Computed values

## InGaZnO4 (amorphous, low density, 4.75 g/cm³), In atom (bonded to 5 O at 2.06 to 2.30 Å), defect-free, quenched sample 6
HSE06 on r2SCAN geometries results
remark: such values missed their lab check, which had only other elements; a learned potential made the glass
quadrupole coupling C_Q of ¹¹⁵In: -159 MHz